Formula  Space group  Method  Remark  Net moment [μB/atom]
indium tungsten oxide (In2WO3)  P21/c, #14  HSE06 hybrid DFT  -  0.00
Zn4HfN4  P2/c  r2SCAN meta-GGA  -  0.00
Fe2CuAuP2  Cm  r2SCAN+rVV10  the magnetic order is undecided  0.19
K2Ba2SCl4  Cm  r2SCAN meta-GGA  -  0.00
GeBAsO6  Cc, #9  r2SCAN meta-GGA  -  0.00
cobalt gallium germanide (CoGaGe2)  P3m1, #156  r2SCAN meta-GGA  -  0.00
iron germanide (FeGe2)  C2/m, #12  r2SCAN meta-GGA  -  0.00
Ga2HfTaN5  Cm  r2SCAN meta-GGA  -  0.00